Simulation summary

surface step Ru(CH2CHCHCH2)* + O* → Ru* + CH2CHCHCH2O* on a Ru(10-15) surface; rev-vdW-DF2 (remark: an earlier saddle may be higher); d(Ru–C) at the transition state for the bond being cleaved: 3.54 angstrom; length of the forming C-O bond in the transition state: 1.96 angstrom; ν‡ (magnitude of the imaginary frequency, fixed slab): 329 1/cm; q_ads(TS), net Bader charge: -0.93 e; ZPE correction to Ea,fwd: -0.01 eV